Computed values

[r²SCAN] cubic TaMo3 [Fm-3m]: lowest ω_opt(Γ) (< 0 if imaginary) = 191.3 cm-1
[HSE] monoclinic Ba2AlGa3Se8 [Pm]: calculated VBM–CBM gap = 3.08 eV
[DSH] hexagonal KInO2 [P63/mmc]: calculated VBM–CBM gap = 5.18 eV
[DD-r2SCANH] tetragonal magnesium selenide (MgSe) [P42/mnm], strained +1.12% in shear between [001] and [110]: calculated VBM–CBM gap = 4.49 eV [lab value: unstrained MgSe (zinc blende, F-43m): band gap = 4.05 eV (300 K)]
[r²SCAN] monoclinic niobium diphosphide (NbP2) [C2/m], ε_[010] = +2.4%, uniaxial: strain energy = 6.627 meV/atom, stress along the uniaxial loading direction (positive for tension) = 5.235 GPa
[HSE] orthorhombic Sc2InN3 [Pmmm]: calculated minimum vertical band gap = 1.843 eV
[HSE] orthorhombic Li2In [Cmcm]: E_form = -0.33 eV per atom
[PET-OMat-S (machine-learned potential)] tetragonal CaPb4S5 [I4/m]: E_form = -0.86 eV per atom
[WC] cubic PtAg3 [Pm-3m], at 2 GPa: calculated VBM–CBM gap = 0.00 eV
[r2SCAN+D3(BJ)] tetragonal beryllium selenide (BeSe) [P4/nmm]: calculated minimum vertical band gap = 3.167 eV [lab value: BeSe (zincblende, F-43m): smallest direct gap = 5.5 eV (direct gap at zone centre)]
[HSE03] monoclinic NbMoGe4 [C2/m]: calculated VBM–CBM gap = 0.00 eV
[SevenNet-0+D3(BJ) (machine-learned potential)] rhombohedral ZrTeHBr [R3m]: incompressibility = 34 GPa
[r2SCAN+SOC] tetragonal YTaGe [P4/nmm]: D(E) averaged from about 0.2 eV below to about 0.2 eV above EF = 0.924 states/eV per atom
[SevenNet-l3i5 (machine-learned potential)] tetragonal CaZrIr2 [P4/mmm]: incompressibility = 97 GPa
[r²SCAN] orthorhombic SiSeO [I212121]: E_form = -1.63 eV per atom
[GGA-PBEsol] MgHgS2 [R3m]: C13 = 40.96 GPa, C33 = 87.12 GPa, C44 = 14.24 GPa, Poisson's ratio (Hill) = 0.371, vL (polycrystal) = 4.012 km s⁻¹, transverse elastic wave velocity in the polycrystal = 1.815 km s⁻¹